At the HSE06 hybrid DFT level, Zn₃Ni₃₆FeO₄₀ [P-1] shows a calculated band gap of 2.62 eV.

According to r2SCAN+rVV10, PtSnS [P2₁3] has a calculated band gap of 0.88 eV.

According to HSE06 hybrid DFT, Sr₃GeO₅ [I4cm] has a calculated band gap of 4.45 eV.

According to HSE06 hybrid DFT, Chevrel LiMo₆Se₈ has a calculated band gap of 0.00 eV. As measured, it has a band gap of 0 eV (a metal, no gap).

At the HSE06 hybrid DFT level, Y₁₆NiW₇O₄₈ [P1] shows a calculated band gap of 1.92 eV.

At the HSE06 hybrid DFT level, Ga₃SiCN₃ [Pmn2₁] shows a calculated band gap of 3.47 eV.

According to HSE06 hybrid DFT, Mg₅VO₆ [C2/m] has a calculated band gap of 3.31 eV.

According to HSE06 hybrid DFT, Ba₁₂CoRu₃O₂₈ [P1] has a calculated band gap of 0.00 eV.

At the HSE06 hybrid DFT level, YSbSe3 [Pnma] shows a calculated band gap of 1.80 eV.

At the HSE06 hybrid DFT level, Ba₄Ti₃O₁₀ [Fmm2] shows a calculated band gap of 3.97 eV.

At the HSE06 hybrid DFT level, GaZr₇Mo₈O₃₂ [C2] shows a calculated band gap of 1.52 eV.

According to r2SCAN meta-GGA, Nb16Cl [P4/mmm] (no spin) has a calculated band gap of 0.00 eV.

At the HSE06 hybrid DFT level, Ba₂TaN₃ [C2/c] shows a calculated band gap of 2.99 eV.

At the DD-RSH-CAM with spin-orbit coupling level, stannite Cu2ZnSiTe4 [I-42m] shows a calculated band gap of 0.97 eV. Experimentally, Cu2ZnSiTe4 (I-42m) has a band gap of 1.47 eV (stannite, 300 K, direct).

At the r2SCAN meta-GGA level, ZnTi₃N₂ [P6₃/mmc] shows a calculated band gap of 0.00 eV.

At the HSE06 hybrid DFT level, ordered In₀.₅Al₀.₅O [Pna2₁] shows a calculated band gap of 1.55 eV.

At the r2SCAN meta-GGA level, Sc5Ni2Ga5 [C2/m] shows a calculated band gap of 0.00 eV.

According to DD-RSH-CAM with spin-orbit coupling, K₂AgTaS₄ [Fddd] has a calculated band gap of 4.45 eV.

At the r2SCAN meta-GGA level, BiMg2VO6 [Cmcm] shows a calculated band gap of 3.73 eV.

At the optB86b-vdW level, LiHgAsO₄ [Pnma] shows a calculated band gap of 0.98 eV.

At the G0W0 with spin-orbit coupling level, chalcopyrite ZnSnP₂ [I-42d] shows a calculated band gap of 1.70 eV. As measured, it has a band gap of 1.66 eV.

At the r2SCAN meta-GGA level, base-centered orthorhombic (BCO) TiNi shows a calculated band gap of 0.00 eV. Experiment gives TiNi (austenite, Pm-3m) a band gap of 0 eV (metallic, no gap).

At the r2SCAN+rVV10 level, KOs2O6 [I4122] shows a calculated band gap of 0.00 eV. When KOs2O6 (phase not stated) is measured, the band gap is 0 eV (a metal, no gap).

At the r2SCAN meta-GGA level, CrMn4Co10Si5 [R-3m] shows a calculated band gap of 0.00 eV.